Computed values

Q: What does PBE give for MgHgZn2S4 (space group P3m1)?
A: The theoretical largest energy gap near the Fermi level is 0.963 eV and the theoretical energy gap between occupied and unoccupied states is 0.963 eV.

Task: estimate the PBEsol0 result for B20 FeSi.
Answer: theoretical largest energy gap near the Fermi level 2.201 eV and theoretical energy gap between occupied and unoccupied states 2.201 eV
Experiment gives it a band gap of 0.06 eV (ε, B20).

Task: estimate the PBE result for a C atom occupying a N lattice site (next to 3 Al and 1 In) in ordered Al0.5In0.5N (space group R3m) (x_C = 12.5%).
Answer: theoretical largest energy gap near the Fermi level 0.826 eV and theoretical energy gap between occupied and unoccupied states 0.000 eV
As measured, Al0.5In0.5N (alloy, wurtzite, P63mc) has an optical gap of 2.56 eV (film, sputtered on sapphire, degenerate n-type 10^20-10^21 cm-3, Burstein-Moss shifted).

Q: What does HSE06 give for a Ca atom occupying a Sc lattice site in ScAlSb2 (space group R3m) (substitution level 1/7)?
A: The theoretical largest energy gap near the Fermi level is 1.162 eV, the theoretical energy gap between occupied and unoccupied states is 0.119 eV and the largest atomic spin magnetic moment is 0.053 Bohr magnetons.

Q: What does HSE06 give for a neutral N monovacancy in Si2N2O (space group Cmc2_1) (40-atom supercell)?
A: The theoretical largest energy gap near the Fermi level is 2.015 eV, the theoretical energy gap between occupied and unoccupied states is 1.885 eV, the M_tot per cell is 1 Bohr magnetons and the largest atomic spin magnetic moment is 0.183 Bohr magnetons.

Q: What does HSE06+D3(BJ) give for a N atom occupying an O lattice site in CsAlO2 (space group Fd-3m) (substitution level 1/16)?
A: The theoretical largest energy gap near the Fermi level is 3.640 eV, the theoretical energy gap between occupied and unoccupied states is 1.355 eV, the M_tot per cell is 1 Bohr magnetons and the largest atomic spin magnetic moment is 0.566 Bohr magnetons.

Q: What does LDA give for a P atom occupying a Se lattice site in Sn2SeO3 (space group R-3m) (substitution level 1/4)?
A: The theoretical largest energy gap near the Fermi level is 0.859 eV and the theoretical energy gap between occupied and unoccupied states is 0.019 eV.

Task: estimate the PBEsol result for a S atom occupying an As lattice site in InGaAl4P4As2 (space group C2) (substitution level 1/6).
Answer: theoretical largest energy gap near the Fermi level 1.344 eV and theoretical energy gap between occupied and unoccupied states 0.000 eV